Simulation summary

| Formula | Symmetry | Case | Functional | Mean NN distance [angstrom] | Height difference between the highest and lowest nuclei in the film [angstrom] | Closest atom–atom distance [angstrom] |
|---|---|---|---|---|---|---|
| C54 TiSi2 | Fddd | (001) surface, 8.5 Å film | DFT-PBEsol | 2.499 | 6.390 | 2.474 |
| TiNbC2 | R-3m | (11-20) surface, 6.2 Å film | DFT-PBEsol | 2.071 | 4.589 | 2.031 |